Simulation summary

r2SCAN+U gives the magnesium iron indium oxide MgFeInO₄ (Imma) a hole mass (along b) of 0.75 m_e, a hole mass (along a) of 3.3 m_e and a hole mass (along c) of 36 m_e.